When the reaction O-H* + Ru(EtCp)2 → O-Ru(EtCp)* + EtCpH (Ru(EtCp)2 = bis(ethylcyclopentadienyl)ruthenium) on model ruthenium native oxide, disordered RuO2 on Ru(0001), OH density 3.8 per nm² (1.57 nm² cell) is calculated with optB88-vdW//r²SCAN+rVV10 (remark: not checked against measurements; its electronic state is in doubt; one patch of a glass that a learned potential made), the reaction energy from the separated reactants to the adsorbed products is -0.71 eV, the reaction energy from the separated reactants to the separated products is 1.17 eV, the reaction energy including product desorption, relative to the separated reactants, with the surface annealed is 0.68 eV and the by-product desorption energy is 1.87 eV. We ran transition-state theory on optB88-vdW//r²SCAN+rVV10 on the reaction O-H* + MoCl5 → O-MoCl4* + HCl at a full inhibitor layer of (dimethylamino)trimethylsilane (bound by SiMe3(NMe2) + H* → SiC3H9* + C2H7N; 3.3 per nm²), less one molecule per cell, on Si0.5Ge0.5(100) terminated with OH on the Si atom and H on the Ge atom of every dimer, on alternate sides of the row (1.22 nm² cell, gas at 10 Pa) (remark: not checked against measurements; an electron may have moved between the precursor and the surface; one random arrangement of the alloy; with estimated vibrations) and found that its activation energy for reaction out of the adsorbed state from the Arrhenius equation at 400 °C is 0.86 eV, its base-10 logarithm of the unimolecular rate constant from the adsorbed state in s⁻¹ at 400 °C is 5.2, its log10 kr (reverse reaction, kr in s⁻¹) at 400 °C is 6.7 and its log10 of the reactive uptake coefficient at 400 °C is -2.5. We ran transition-state theory on optB88-vdW//r²SCAN+rVV10 on the reaction [C4H9S]* + Hf(MeCp)2Me2 → Me* + [C4H9S]Hf(MeCp)2Me (Hf(MeCp)2Me2 = dimethylbis(methylcyclopentadienyl)hafnium) at a full inhibitor layer of butanethiol (bound by BuSH → C4H9S* + ½ H2; 5.7 per nm²) on Ru(0001) (clean surface) (1.57 nm² cell, gas at 10 Pa) (remark: not checked against measurements; a structure isn't fully relaxed; an inhibitor lifts off the surface, over an unknown barrier; from a constrained structure, not a true saddle; with estimated vibrations) and found that its activation energy for reaction out of the adsorbed state from the Arrhenius equation at 250 °C is 3.42 eV, its base-10 logarithm of the unimolecular rate constant from the adsorbed state in s⁻¹ at 250 °C is -21.8 and its log10 of the reactive uptake coefficient at 250 °C is -33.5. We ran transition-state theory on optB88-vdW//r²SCAN+rVV10 on tetraisopropoxohafnium adsorbed on a full inhibitor layer of bis(dimethylamino)dimethylsilane (bound by SiMe2(NMe2)2 + H* → SiC4H12N* + C2H7N; 1.7 per nm²) on amorphous HfO2 with 6.7 OH per nm² (1.19 nm² cell, gas at 10 Pa) (remark: not checked against measurements; crowded by its periodic images; one patch of a glass that a learned potential made; with estimated vibrations) and found that its log10 θeq of the intact molecule at 250 °C, neglecting reactions is -3.4.